{"formula": "monoclinic GeWO4", "sg": "P21/c", "xc": "PBEsol", "modulus of rigidity (G) [GPa]": 36, "Young's modulus (Y) [GPa]": 90}
{"formula": "tetragonal LiTmHfSe4", "sg": "P4122", "xc": "HSE06", "remark": "4f levels left out", "calculated smallest direct gap [eV]": 2.00}
{"formula": "SrPt4P6", "sg": "C2/m", "xc": "HSE06", "calculated smallest direct gap [eV]": 0.66, "calculated energy gap including spin-orbit interaction [eV]": 0.66}
{"formula": "orthorhombic NiSn3", "sg": "Cmce", "xc": "r2SCAN", "bulk modulus [GPa]": 70}
{"formula": "hexagonal Mg3ZnO4", "sg": "P63mc", "case": "(10-10) surface plane", "xc": "r2SCAN", "ionization energy [eV]": 6.00}
{"formula": "Ga2S3", "sg": "Imm2", "xc": "r2SCAN+rVV10", "calculated smallest direct gap [eV]": 2.08, "expt.": "Ga2S3 (Cc): band gap 2.8 eV"}
{"formula": "orthorhombic Al2SnSe4", "sg": "Cccm", "xc": "r2SCAN+rVV10", "Wulff-averaged surface energy [J/m^2]": 0.31, "percentage of total facet area from the dominant form in the equilibrium morphology [%]": 27, "ECS flatness": 1.05, "degree of elongation of the equilibrium particle shape": 2.22, "particle sphericity from the Wulff construction": 0.85, "E_form (5 nm NP) [eV/atom]": -0.761}
{"formula": "MgZnO2", "sg": "Pmc21", "xc": "r2SCAN", "modulus of rigidity (G) [GPa]": 46, "Young's modulus (Y) [GPa]": 124}